First-principles data

Crystal; Case; Functional; Remark; lg(k/s⁻¹) for the reaction starting from the adsorbed state, 250 °C
amorphous SiO2 surface with an OH density of 4.1 nm⁻²; "reaction O-H* + Ru(tmm)(CO)3 → O-Ru(CO)3(tmm·H)* (Ru(tmm)(CO)3 = tricarbonyl(trimethylenemethane)ruthenium) at a full inhibitor layer of 1,2,4-triazole (bound by triazole + OH* → C2H2N3* + H2O; 3.4 per nm²), supercell area 1.45 nm², p_gas = 10 Pa"; transition-state theory on rev-vdW-DF2//r2SCAN+rVV10; "not checked against measurements; an unconfirmed saddle; one patch of a glass that a learned potential made; the slab has a lower form; with estimated vibrations"; -7.5
amorphous Si3N4 with 4.3 NH2 and 4.3 NH per nm²; "reaction Mo(MeCp)(CO)2(NO) → Mo(MeCp)(CO)(NO)* + CO (Mo(MeCp)(CO)2(NO) = dicarbonyl(methylcyclopentadienyl)(nitrosyl)molybdenum) at a full inhibitor layer of acetylacetone (enol) (bound by Hacac + NH2* → C5H7O2* + NH3; 3.4 per nm²), less one molecule per cell,, 1.16 nm² cell, gas at 10 Pa"; transition-state theory on optB88-vdW//r2SCAN+rVV10; "not checked against measurements; an unconfirmed saddle; its edge-sharing tetrahedra may be unusually reactive; one patch of a glass that a learned potential made; the slab has a lower form; with estimated vibrations"; -10.5